r²SCAN predicts that volume diffusion of lead in rhodium (remark: this method missed its lab check) has a migration barrier of the pair of substitutional Pb and a vacancy on Rh sites of 1.94 eV.

r2SCAN+rVV10 gives Pca2₁ ZrO2 with Sr on 3.12% and Mo on 3.12% of the cation sites (zero stress, one Zr30SrMoO64 SQS supercell, best unconstrained minimum-energy path found for switching 32 f.u.) a volume per cation site (at the transition state) of 34.44 Å³ and a theoretical band gap (at the transition state) of 2.60 eV.

r²SCAN predicts that C on O's site in rutile SnO2 (space group P42/mnm) (net spin 0 μB at charge 0 and 1 μB at charge -1) (remark: one charge is never the lowest (negative U); a lower electronic state was found) has a mass-weighted displacement ΔQ between the charge states (0/-1) of 1.86 amu^½ Å and a largest displacement of an atom between the charge states (0/-1) of 0.08 Å.

r2SCAN ΔSCF gives an O atom (of a hydroxyl; neighbours Ga at 1.91 Å (which has 5 O), Ga at 1.95 Å (3 O); H at 1.007 Å; 1.01 Å from the defect) at interstitial H (charge -1; as a hydroxyl; nearest metals Ga at 2.4 Å, Ga at 2.5 Å, Ga at 2.6 Å, Ga at 2.6 Å and Ga at 2.9 Å) in Ga-Zn-O in the amorphous phase (Ga:Zn at. ratio 5:1) (remark: a learned potential made the glass; metals trap two of the electrons; includes a lasting rearrangement of the glass; without the cell's charged background, about 0.2 eV higher per unit of positive charge) a core-level O 1s binding-energy shift (relative to its element's mean in the defect-free film) of 0.92 eV.

r2SCAN on r2SCAN+rVV10 geometries predicts that a surface O atom (bonded to 2 Al; 3.7 Å below the adsorbate-free surface's top heavy atom) beside reacted MeOH (split into CH3O (on Al) and H (on O)) on pristine am-Al2O3 surface (coverage = 0.90/nm2) (remark: one small patch, and a learned potential made the glass; other products may be lower) has a Bader charge of O (ground state) of -1.63 e and a Bader charge of O (with the core hole, counting its charge) of -0.90 e.

HSE06 on r2SCAN geometries gives Pb-substituted InAs (F-43m, In-site dopant fraction 6.25%, dopant concentration 1.1×10²¹ cm⁻³) (without spin-orbit coupling, r2SCAN+rVV10 cell size and shape kept as before doping, periodically spaced neutral dopants) (remark: not checked against measurements; its carriers are neither clearly free nor bound) a theoretical change in the band gap on doping (between the host-like band edges) of -0.250 eV.

r2SCAN with half a core hole predicts that an O atom (neighbours Ga at 1.96 Å (which has 4 O), Ga at 2.02 Å (5 O), In at 2.19 Å (6 O), In at 2.35 Å (6 O)) in amorphous In-Ga-Zn oxide (In:Ga:Zn = 2:3:1) (defect-free, quenched sample 3, 1 eV broadening, energy scale calibrated to ZnO's measured peak) (remark: not checked against measurements; a learned potential made the glass) has a peak cross-section of the O K-edge absorption (1st of 2 peaks) of 1.22 Mb and a peak cross-section of the O K-edge absorption (2nd of 2 peaks) of 1.00 Mb.

rev-vdW-DF2//r2SCAN+rVV10 gives hexafluoroacetylacetone (enol) adsorbed on bare hexagonal La2O3(0001) (adsorbed without dissociation, 0.83/nm²) (remark: not checked against measurements) an adsorption energy (negative if bound) of -1.89 eV.

r2SCAN+rVV10//rev-vdW-DF2 gives scission of surface-bound Al(C2H5)2Cl into surface-bound Al(C2H5)Cl and C2H5 on the Al/Ru termination of RuAl(110) (remark: this method puts whole depositions too far uphill; the slab's lower magnetic state isn't used) a reaction energy (each species adsorbed separately) of -0.24 eV.

LAK on r2SCAN geometries gives Ta-substituted rutile GeO2 (P42/mnm) ([Ta] = 7.5×10²⁰ cm⁻³, 2.08% of Ge sites) (periodic dopants in the neutral charge state, lattice vectors of the r2SCAN-relaxed undoped host, spin-orbit effects omitted) (remark: not checked against measurements; dopant states pin the Fermi level, so the carrier count is an estimate) a mean energy of the third-lowest majority-spin Ta d level in the conduction band (above the valence band edge) of 5.29 eV, a bottom of the third-lowest majority-spin Ta d level in the conduction band (above the valence band edge) of 5.24 eV, a top of the third-lowest majority-spin Ta d level in the conduction band (above the valence band edge) of 5.33 eV, a filling of the third-lowest majority-spin Ta d level in the conduction band of 0.0 % and a share on Ta of the third-lowest majority-spin Ta d level in the conduction band of 65 %.

PBEsol ΔSCF on r2SCAN+rVV10 geometries predicts that a C atom (bonded to O and Mo, and to Pt of the surface; one of 3 alike) of intact adsorbed Mo(CO)6 on clean Pt(111) (coverage = 0.94/nm2) (remark: its lab check passed, but had no case like this; at best metastable, as a reacted form is lower) has a core-level C 1s binding energy (from the Fermi level, calibrated to one measured line) of 286.04 eV.

HSE gives interstitial Al (Al_i) in gallium nitride (defect charge of +1) (remark: rough, as an atom is too loosely held to be harmonic) an on-site force constant of Al (softest direction) of 18.6 eV/Å², an on-site force constant of Al (intermediate direction) of 18.6 eV/Å² and an on-site force constant of Al (stiffest direction) of 24.4 eV/Å².

r2SCAN+rVV10 gives Pca2₁ HfO2 with Mg on 3.12% and W on 3.12% of the cation sites (fully relaxed, single Hf30MgWO64 SQS) a volume per cation site of 32.98 Å³ and a mean polar displacement of the anions from their fluorite sites of 0.282 Å.

ωB97X-D3(BJ) predicts that gaseous S(OiPr)2 (name: diisopropoxosulfur) has a S-O distance (center to ligand) of 1.626 Å and a O-S-O angle of 106 degrees.

HSE06 on r2SCAN+rVV10 geometries predicts that polar orthorhombic HfO2 (space group Pca2_1) with 3.12% of the cations replaced by Sc and 1.56% of the anions replaced by H (σ = 0, one Hf31ScO63H SQS supercell, coherent polarization reversal with polar/spacer layer exchange) (remark: not checked against measurements; may be too low, as this method's own top may lie elsewhere; another path to the same state is lower) has a switching barrier of 53.9 meV per formula unit.

r²SCAN gives Hf0.25Zr0.75O2 with the monoclinic P21/c structure, Sc acceptors on 12.5% of the cation sublattice, O-site vacancies (3.12%) providing charge compensation (fully relaxed, single Zr21Hf7Sc4O62 SQS) (remark: not checked against measurements) a shortest edge of the pseudocubic cell of 5.159 Å, a middle edge of the pseudocubic cell of 5.192 Å and a longest edge of the pseudocubic cell of 5.314 Å.

rev-vdW-DF2 predicts that N2/Cu(100), clean surface (adsorbed without dissociation, 0.99/nm²) (remark: the same calculation in r2SCAN+rVV10 missed its lab check) has an adsorption energy (negative if bound) of -0.15 eV.

r2SCAN with HSE06 band edges predicts that Ce on Al's site in rhombohedral LaAlO3 (space group R-3c) (remark: less sure for a partly filled d or f shell; r2SCAN misplaces the host's 4f levels; the host's gap may be too narrow; not checked against measurements) has a transition level above valence band (+1/0) of 4.32 eV and a transition level below conduction band (+1/0) of 1.00 eV.

PBEsol on r2SCAN geometries predicts that Ta migration by the vacancy mechanism in Pd2Si (space group P-62m) (on Pd's site, paired with a vacancy of Pd) (remark: not checked against measurements; activation energies built on it missed their lab check) has a migration barrier (along [001]) of 1.76 eV, a upper bound on the migration barrier (in all three dimensions) of 1.91 eV and a top of the highest hop in which the guest moves (above the lowest guest-vacancy pair) of 1.63 eV.

r2SCAN on r2SCAN+rVV10 geometries predicts that a surface O atom (bonded to Si, and to Mo of the adsorbate; 0.4 Å below the adsorbate-free surface's top heavy atom) beside the adsorbed product of the step O-H* + O-MoCl4* → (O)2MoCl3* + HCl (earlier: MoCl5 binds at O-H and loses Cl as HCl) on amorphous SiO2 with 4.1 OH groups/nm² (coverage = 0.69/nm2) (remark: one small patch, and a learned potential made the glass; the surface is metastable, as it has a lower form; the product may have lower forms) has a Bader charge of O (ground state) of -1.29 e and a Bader charge of O (with the core hole, counting its charge) of -0.80 e.

r2SCAN with semicore states gives a Ga atom (bonded to 4 O at 1.84 to 1.87 Å) in Ga-Zn-O in the amorphous phase (Ga:Zn at. ratio 1:2) (quenched sample no. 4, free of defects) (remark: such values missed their lab check; a learned potential made the glass) a quadrupole coupling C_Q of ⁷¹Ga of 10.9 MHz.

PBEsol + non-self-consistent spin-orbit coupling on rescaled r2SCAN geometries predicts that a freestanding 0.99 nm thick membrane with (010) surface orientation, made of zirconium disilicide (space group Cmcm) (6 atomic planes, Si termination top and bottom, bulk-truncated d12(Si–Zr) = 2.14 Å, 300 K, I ∥ [100]) (remark: not checked against measurements) has a ballistic conductance per width (Fermi level shifted by -0.2 eV) of 11.4 G₀/nm, a ballistic conductance per width (Fermi level shifted by -0.1 eV) of 11.4 G₀/nm, a ballistic conductance per width (Fermi level shifted by +0.1 eV) of 9.73 G₀/nm and a ballistic conductance per width (Fermi level shifted by +0.2 eV) of 8.14 G₀/nm.

r2SCAN with a full core hole gives an O atom (of a hydroxyl; neighbours In at 2.16 Å (which has 5 O), In at 2.24 Å (6 O), In at 2.30 Å (6 O); H at 1.020 Å; 1.02 Å from the defect) at interstitial H (charge +1; as a hydroxyl; nearest metals In at 2.3 Å, In at 2.6 Å, In at 2.7 Å, In at 2.7 Å and Ga at 3.0 Å) in amorphous indium gallium zinc oxide with an atomic ratio of In:Ga:Zn = 2:2:1 (1 eV line broadening, absolute energy scale set by the measured peak of ZnO) (remark: not checked against measurements; a learned potential made the glass; includes a lasting rearrangement of the glass) a peak cross-section of the O K-edge absorption (1st of 3 peaks) of 1.03 Mb, a peak cross-section of the O K-edge absorption (2nd of 3 peaks) of 1.26 Mb and a peak cross-section of the O K-edge absorption (3rd of 3 peaks) of 0.41 Mb.

r2SCAN+rVV10 predicts that a polar o-phase (Pca21) ZrO2 (100) film with 6 layers of metal ions and vacuum on both sides (polarization axis c, 1×2 in-plane supercell, no surface passivation, 1 Zr replaced by Be plus 1 O vacancy per 51 Å², substitution one cation layer below the outermost) (remark: not checked against measurements) has a mean effective coordination number of Be of 3.9, a mean bond length of Be of 1.667 Å, a mean Bader charge of Be of 1.74 e, a shortest distance from Be to O vacancy of 3.15 Å and a mean change in the bond vectors far from the dopants of 0.02 Å.

ωB97M-V/SMD//B3LYP-D4 predicts that the aqueous cleavage of the Si-Si bond of Si(OH)3-SiH2BH3⁻ (a cluster model of boron-doped silicon) by water (3 further explicit waters, in pure water, an alternative to the lowest path found, direct path with no adduct) (remark: this method missed its lab check) has a Gibbs energy barrier at 25 °C (largest rise from the reactants or any minimum reached first) of 164.8 kJ/mol.

rev-vdW-DF2 gives Si3H8 adsorbate on Co/Si-terminated CoSi(100) with a preadsorbed Me-amd density of 3.2 nm⁻² (1.56 nm² cell, Me-amd: N,N'-dimethylacetamidinate) (remark: it may split as it lands; the layer has a lower arrangement that the search missed) a net Bader charge on the adsorbate of -0.18 e, a work function change on adsorption of 0.52 eV and a highest harmonic wavenumber of the adsorbate of 2144 cm-1.

r²SCAN gives a Si vacancy with added 2 H near the interface of nitrided SiO2 on 4H-SiC(11-20) (interface 1, 2.2 Å inside the 4H-SiC) (remark: one site in one model; this method missed its lab check) a C-H bond length (charge state -1) of 1.091 Å, a harmonic C-H stretch wavenumber (charge state -1) of 3075 cm-1, an anharmonic C-H stretch wavenumber (charge state -1) of 2943 cm-1, a harmonic C-D stretch wavenumber (charge state -1) of 2258 cm-1 and an anharmonic C-D stretch wavenumber (charge state -1) of 2186 cm-1.

HSE predicts that an O vacancy with added F near the interface of amorphous ZrO2 on amorphous Al2O3 (1.9 Å into the amorphous Al2O3 from interface 1) (remark: one site in one model) has a net spin moment (charge state +1) of 0.00 μB, a length of the F atom's shortest bond, to Al (charge state +1) of 1.752 Å and an intrinsic atomic orbital (IAO) charge of the F atom (charge state +1) of -0.48 e.

PBE0-D3(BJ)//ωB97X-D3(BJ) gives the protolytic elimination of HCl from Ta(CH3)3ClI + HI to form Ta(CH3)3I2 in the gas phase (remark: the same calculation in ωB97M-V missed its lab check on transition metals' reaction enthalpies) a reaction enthalpy at 298 K of 18.2 kJ/mol.

transition-state theory with Eckart tunneling on ωB97M-V//ωB97X-D3(BJ) predicts that gas-phase CH3CH2I activation by Pt(PF3)3 through oxidative addition to yield Pt(C2H5)I(PF3)3 (remark: this method missed its lab check on rates; may be far slower at low pressure; backside and radical paths weren't searched) has a log10 of the rate constant in cm³ molecule⁻¹ s⁻¹ (100 °C, high-pressure limit) of -30.6, a log10 of the rate constant in cm³ molecule⁻¹ s⁻¹ (200 °C, high-pressure limit) of -27.4, a log10 of the rate constant in cm³ molecule⁻¹ s⁻¹ (300 °C, high-pressure limit) of -25.2 and a log10 of the rate constant in cm³ molecule⁻¹ s⁻¹ (400 °C, high-pressure limit) of -23.7.

HSE06 ΔSCF on r2SCAN+rVV10 geometries gives a C atom (bonded to 3 H and C; one of 2 alike) of intact adsorbed ZnEt2 on MgO(111) (hydroxylated, bridging OH: 13.1 nm⁻²) (coverage = 1.09/nm2) (remark: not checked against measurements) a core-level C 1s binding-energy shift (relative to C bonded to 3 H and C in gaseous ZnEt2) of -2.47 eV.

r²SCAN gives a Zn atom (bonded to 4 O; 3.30 Å from the defect) at an O vacancy with one H 3.6 Å away (charge -1; as H on metal; the missing O was bonded to 4 Zn; the metals nearest to the vacant site are Zn at 1.6 Å, In at 1.6 Å, Zn at 1.9 Å, Zn at 3.3 Å and Zn at 3.5 Å) in amorphous indium gallium zinc oxide with an atomic ratio of In:Ga:Zn = 1:3:6 (remark: not checked against measurements; a learned potential made the glass; metals trap two of the electrons, and in HSE06 such forms are almost never as stable as charge +1; without the cell's charged background, about 0.2 eV higher per unit of positive charge; with the core hole its sign may differ) an initial-state Zn 1s binding-energy shift (relative to its element's mean in the defect-free film) of 0.14 eV and an initial-state Zn 1s binding-energy shift (relative to the same atom without the defect) of 0.32 eV.